Calculated properties

r2SCAN predicts that ordered W₀.₈Mo₀.₂N [P6̄m2] (-1% uniaxial strain along [0001]) has a volume of 10.2 Å³ per atom. LAK gives Pb₂SbTaS₆ [C2/m] (remark: doubtful: it includes the strain energy of another functional's geometry) a formation energy of -0.69 eV per atom. PBEsol+U gives CaCr₂O₄ [Imma] a net magnetic moment of 0.00 μB per atom. PET-OMat-S (machine-learned potential) predicts that HfTaC₂ [P4̄m2] (+2% biaxial strain in the (100) plane) has an energy relative to the unstrained cell of 10.90 meV/atom and a mean in-plane stress, positive in tension of 5.892 GPa. PBE0+D3(BJ)-ATM gives Ba₃SnTi₂O₉ [P4/mmm] a calculated band gap of 3.93 eV. PW91 predicts that ordered Hg₀.₅Zn₀.₅Se [P3m1] (-1.2% uniaxial strain along [1-100]) has a calculated band gap of 0.00 eV. PBEsol gives antifluorite Li2S [Fm-3m] (+2% biaxial strain in the (001) plane) an energy relative to the unstrained cell of 3.539 meV/atom and a mean in-plane stress, positive in tension of 1.831 GPa. HSE06 gives GaSb₃SeTe₅ [Pm] (on the lattice of InSb3SeTe5) (remark: doubtful: so small a gap may close between the k-points) a calculated band gap of 0.04 eV. PBE predicts that rhombohedral KAsF6 [R-3] (-3% uniaxial strain along [11-20]) has a lowest optical phonon at the zone centre (negative if imaginary) of 26.47 cm⁻¹, a mean electronic relative permittivity of 1.950 and a long-wavelength refractive index (mean over directions) of 1.397. LDA predicts that BiVS4 [P2/m] has a calculated band gap of 0.00 eV. LDA predicts that CuInO₂ [P4mm] has a formation energy of -0.96 eV per atom. PBE gives R-phase BiFeO₃ (at 6 GPa) a calculated smallest direct gap of 0.954 eV.